DFT results

h-BN in P63/mmc, Be on B's site next to Be on B's site, at the measured lattice, charge +1, spin 3/2, about C1 symmetry, nucleus: Be with 4 N at 1.62 to 1.95 Å, part of the defect, 1.62 Å from the atom with the most spin by DD-PBE0 on HSE06 geometries -> ⁹Be Fermi contact parameter 4.15 MHz, dipolar hyperfine coupling constant T of ⁹Be (A∥ = a_iso + 2T) 0.26 MHz, ⁹Be nuclear quadrupolar coupling constant CQ 0.84 MHz, integrated spin magnetization in the atom's Voronoi volume 0.000 electrons
cubic diamond (C), beryllium–vacancy pair (Be_C–V_C), charge -2, spin 1, about C3v symmetry, nucleus: Be with 3 C at 1.73 Å, part of the defect, 2.32 Å from the atom with the most spin by DD-PBE0 on HSE06 geometries -> ⁹Be Fermi contact parameter 5.49 MHz, dipolar hyperfine coupling constant T of ⁹Be (A∥ = a_iso + 2T) -0.23 MHz, ⁹Be nuclear quadrupolar coupling constant CQ 1.17 MHz, integrated spin magnetization in the atom's Voronoi volume -0.012 electrons
monoclinic HfO₂, beryllium incorporated on the hafnium sublattice (Be_Hf), charge -1, spin 1/2, about C1 symmetry, nucleus: Be with 3 O at 1.53 to 1.57 Å and 1 Hf at 2.59 Å, part of the defect, 3.21 Å from the atom with the most spin by DD-PBE0 on HSE06 geometries (remark: this charge is never the stable one) -> ⁹Be Fermi contact parameter 0.14 MHz, dipolar hyperfine coupling constant T of ⁹Be (A∥ = a_iso + 2T) -0.27 MHz, ⁹Be nuclear quadrupolar coupling constant CQ 2.03 MHz, integrated spin magnetization in the atom's Voronoi volume 0.000 electrons